DFT results

| crystal | case | method | remark | segregation energy relative to the same defect in bulk RuAl (negative = favourable) [eV] |
|---|---|---|---|---|
| diffusion of the interstitial C along the coincidence interface of RuAl(110) with Si-terminated 3C-SiC(111) | 13:20 surface unit cells, twist angle 16.1°, in-plane strain in SiC of 0.8% and -1.3% | r2SCAN meta-GGA | this method missed its lab check; an idealized interface | -0.17 |
| diffusion of the pair of substitutional Zn and a vacancy on Ru sites along the Σ5 (310)[001] symmetric tilt grain boundary in CsCl-type RuAl | - | RPBE | not checked against measurements | -1.41 |